| Crystal | Space group | Functional | Result |
|---|---|---|---|
| MnHC2O3 | P21/c | r2SCAN | Mn-projected ⟨ω_ph⟩ 178 cm^-1; H-projected ⟨ω_ph⟩ 1655 cm^-1; C-projected ⟨ω_ph⟩ 907 cm^-1; O-projected ⟨ω_ph⟩ 449 cm^-1 |
| CuEuP | P63/mmc, No. 194 | r2SCAN | Eu-projected ⟨ω_ph⟩ 94 cm^-1; Cu-projected ⟨ω_ph⟩ 150 cm^-1; P-projected ⟨ω_ph⟩ 250 cm^-1 |
| SnTeSe4 | P2/m, No. 10 | r2SCAN+rVV10 | Sn-projected ⟨ω_ph⟩ 123 cm^-1; Te-projected ⟨ω_ph⟩ 110 cm^-1; Se-projected ⟨ω_ph⟩ 126 cm^-1 |
| PtMgSr | Pnma, No. 62 | r2SCAN | Sr-projected ⟨ω_ph⟩ 111 cm^-1; Mg-projected ⟨ω_ph⟩ 213 cm^-1; Pt-projected ⟨ω_ph⟩ 72 cm^-1 |
| calcite-type indium borate | R-3c, No. 167 | r2SCAN | In-projected ⟨ω_ph⟩ 172 cm^-1; B-projected ⟨ω_ph⟩ 902 cm^-1; O-projected ⟨ω_ph⟩ 515 cm^-1 |
| Bi2CaO6 | P42/mnm, No. 136 | r2SCAN | phonon band center 317 cm^-1; Debye temperature from the mean phonon frequency 609 K; largest frequency gap in the phonon band structure 50 cm^-1; zero-point energy correction 59.0 meV atom⁻¹; isochoric specific heat capacity (298 K) 0.324 kJ/(kg K) |
| SnMnLi2S4 | Pc, No. 7 | r2SCAN | Li-projected ⟨ω_ph⟩ 320 cm^-1; Mn-projected ⟨ω_ph⟩ 161 cm^-1; Sn-projected ⟨ω_ph⟩ 145 cm^-1; S-projected ⟨ω_ph⟩ 231 cm^-1 |
| MgCdSe2 | P3m1 | r2SCAN+rVV10 | Mg-projected ⟨ω_ph⟩ 246 cm^-1; Cd-projected ⟨ω_ph⟩ 101 cm^-1; Se-projected ⟨ω_ph⟩ 140 cm^-1 |
| CrMgF4 | C2/c, No. 15 | r2SCAN+U | Mg-projected ⟨ω_ph⟩ 338 cm^-1; Cr-projected ⟨ω_ph⟩ 234 cm^-1; F-projected ⟨ω_ph⟩ 302 cm^-1 |
| CdCON2H4Cl2 | P-1, No. 2 | r2SCAN+rVV10 | Cd-projected ⟨ω_ph⟩ 104 cm^-1; C-projected ⟨ω_ph⟩ 1002 cm^-1; O-projected ⟨ω_ph⟩ 487 cm^-1; N-projected ⟨ω_ph⟩ 644 cm^-1; H-projected ⟨ω_ph⟩ 1698 cm^-1; Cl-projected ⟨ω_ph⟩ 164 cm^-1 |
| WCa2Na3O6 | C2/m, No. 12 | r2SCAN+U | Na-projected ⟨ω_ph⟩ 200 cm^-1; Ca-projected ⟨ω_ph⟩ 254 cm^-1; W-projected ⟨ω_ph⟩ 175 cm^-1; O-projected ⟨ω_ph⟩ 409 cm^-1 |
| MgBaGe | P4/nmm, No. 129 | r2SCAN | Ba-projected ⟨ω_ph⟩ 77 cm^-1; Mg-projected ⟨ω_ph⟩ 212 cm^-1; Ge-projected ⟨ω_ph⟩ 124 cm^-1 |
| KSbCl6 | C2/c | r2SCAN+rVV10 | K-projected ⟨ω_ph⟩ 103 cm^-1; Sb-projected ⟨ω_ph⟩ 174 cm^-1; Cl-projected ⟨ω_ph⟩ 174 cm^-1 |
| sodalite-type Li4Be3As3O12Cl | - | r2SCAN | Li-projected ⟨ω_ph⟩ 377 cm^-1; Be-projected ⟨ω_ph⟩ 673 cm^-1; As-projected ⟨ω_ph⟩ 339 cm^-1; O-projected ⟨ω_ph⟩ 506 cm^-1; Cl-projected ⟨ω_ph⟩ 132 cm^-1 |
| Ag3Pr2CsTe5 | Cmcm, No. 63 | r2SCAN+rVV10 | Cs-projected ⟨ω_ph⟩ 60 cm^-1; Ag-projected ⟨ω_ph⟩ 74 cm^-1; Pr-projected ⟨ω_ph⟩ 96 cm^-1; Te-projected ⟨ω_ph⟩ 101 cm^-1 |
| Cu4TiSe4 | I-42m | r2SCAN | Cu-projected ⟨ω_ph⟩ 125 cm^-1; Ti-projected ⟨ω_ph⟩ 277 cm^-1; Se-projected ⟨ω_ph⟩ 162 cm^-1 |
| SnNa8Sb4 | Fd-3m, No. 227 | r2SCAN+rVV10 | Na-projected ⟨ω_ph⟩ 134 cm^-1; Sn-projected ⟨ω_ph⟩ 122 cm^-1; Sb-projected ⟨ω_ph⟩ 90 cm^-1 |
| TiP-type zirconium monoarsenide | - | r2SCAN | Zr-projected ⟨ω_ph⟩ 159 cm^-1; As-projected ⟨ω_ph⟩ 191 cm^-1 |
| FeKSe2 | C2/c, No. 15 | r2SCAN+rVV10 | K-projected ⟨ω_ph⟩ 97 cm^-1; Fe-projected ⟨ω_ph⟩ 212 cm^-1; Se-projected ⟨ω_ph⟩ 130 cm^-1 |
| V3GeC | Cmcm | r2SCAN | V-projected ⟨ω_ph⟩ 252 cm^-1; Ge-projected ⟨ω_ph⟩ 210 cm^-1; C-projected ⟨ω_ph⟩ 619 cm^-1 |
| MgNa2GeO4 | Pc, No. 7 | r2SCAN | Na-projected ⟨ω_ph⟩ 206 cm^-1; Mg-projected ⟨ω_ph⟩ 366 cm^-1; Ge-projected ⟨ω_ph⟩ 297 cm^-1; O-projected ⟨ω_ph⟩ 448 cm^-1 |
| C6H12Li2O12S2 | P-1, No. 2 | r2SCAN+rVV10 | Li-projected ⟨ω_ph⟩ 345 cm^-1; H-projected ⟨ω_ph⟩ 1688 cm^-1; C-projected ⟨ω_ph⟩ 887 cm^-1; O-projected ⟨ω_ph⟩ 464 cm^-1; S-projected ⟨ω_ph⟩ 656 cm^-1 |
| D024 TiPd3 | P63/mmc | r2SCAN | Ti-projected ⟨ω_ph⟩ 178 cm^-1; Pd-projected ⟨ω_ph⟩ 149 cm^-1 |
| CuLaSeS | P21/c, No. 14 | r2SCAN | La-projected ⟨ω_ph⟩ 109 cm^-1; Cu-projected ⟨ω_ph⟩ 109 cm^-1; Se-projected ⟨ω_ph⟩ 136 cm^-1; S-projected ⟨ω_ph⟩ 240 cm^-1 |
| Ga2PdY | Cmcm, No. 63 | r2SCAN | Y-projected ⟨ω_ph⟩ 136 cm^-1; Pd-projected ⟨ω_ph⟩ 122 cm^-1; Ga-projected ⟨ω_ph⟩ 151 cm^-1 |
| skutterudite Ru4LaAs12 | - | r2SCAN | La-projected ⟨ω_ph⟩ 76 cm^-1; Ru-projected ⟨ω_ph⟩ 199 cm^-1; As-projected ⟨ω_ph⟩ 189 cm^-1 |
| periclase (magnesium oxide) | - | r2SCAN | Mg-projected ⟨ω_ph⟩ 353 cm^-1; O-projected ⟨ω_ph⟩ 451 cm^-1 |
| VSiF6 | R-3 | r2SCAN+U | V-projected ⟨ω_ph⟩ 258 cm^-1; Si-projected ⟨ω_ph⟩ 568 cm^-1; F-projected ⟨ω_ph⟩ 370 cm^-1 |
| ScAgP2S6 | P-31c, No. 163 | r2SCAN+rVV10 | Ag-projected ⟨ω_ph⟩ 41 cm^-1; Sc-projected ⟨ω_ph⟩ 211 cm^-1; P-projected ⟨ω_ph⟩ 410 cm^-1; S-projected ⟨ω_ph⟩ 248 cm^-1 |
| Sr4BiNTe | I4mm | r2SCAN+rVV10 | Sr-projected ⟨ω_ph⟩ 110 cm^-1; Bi-projected ⟨ω_ph⟩ 69 cm^-1; N-projected ⟨ω_ph⟩ 345 cm^-1; Te-projected ⟨ω_ph⟩ 80 cm^-1 |
| VYO3 | P63cm, No. 185 | r2SCAN+U | Y-projected ⟨ω_ph⟩ 198 cm^-1; V-projected ⟨ω_ph⟩ 265 cm^-1; O-projected ⟨ω_ph⟩ 412 cm^-1 |
| Rb2CoF4 | I4/mmm | r2SCAN+U | Rb-projected ⟨ω_ph⟩ 92 cm^-1; Co-projected ⟨ω_ph⟩ 221 cm^-1; F-projected ⟨ω_ph⟩ 239 cm^-1 |